Simulation summary

tetragonal La4TaN5 (lanthanum tantalum nitride) (space group I4, #79) by r²SCAN => unscreened plasma energy of free electrons 3.32 eV, least unscreened plasma energy over polarisations 2.98 eV, lowest plasmon 1.58 eV, width of clear window above plasmon 0.00 eV, sunlight absorbed by an opaque piece 66 %, daylight through a 10 nm film 76 %
rhombohedral intermetallic Sc4MgCu2Ag (space group R-3m, #166) by r²SCAN => states at the Fermi level 0.81 per eV per atom
monoclinic C6H6N2OS2 (space group P2_1, #4) by r²SCAN+rVV10 => electrons per atom (filled shells, C 2p) 2.8, band centre from the valence band top (filled shells, C 2p) -4.96 eV, electrons per atom (filled shells, H 1s) 0.6, band centre from the valence band top (filled shells, H 1s) -6.37 eV, electrons per atom (filled shells, O 2p) 4.7, band centre from the valence band top (filled shells, O 2p) -4.25 eV
orthorhombic Y3RhIr2Al2Sn (space group Amm2, #38) by r²SCAN => mean Bader charge (Y) 1.69 e, mean Bader charge (Rh) -2.60 e, mean Bader charge (Ir) -2.48 e, mean Bader charge (Al) 1.34 e, mean Bader charge (Sn) -0.17 e
Cu2PdCl4 (space group I4/m) by r²SCAN => formation energy -0.62 eV/atom
hexagonal intermetallic MnAl5 (space group P6_322, #182) by r²SCAN => nearest neighbours (Al–Al) 2.74 Å, nearest neighbours (Mn–Al) 2.74 Å
rhombohedral Ta2Ni3Si (tantalum nickel silicide) (space group R-3m, #166) by r²SCAN => absorption of a small sphere in water (400 to 700 nm) 14 μm²/μm³, absorption of a small sphere in water (700 to 1350 nm) 4.3 μm²/μm³
BaSrCa2Ni (space group P4/mmm) by r²SCAN => electrons per atom (filled shells, Ba 5p) 6.0, band centre from the Fermi level (filled shells, Ba 5p) -13.89 eV, electrons per atom (filled shells, Ni 3d) 9.2, band centre from the Fermi level (filled shells, Ni 3d) -1.40 eV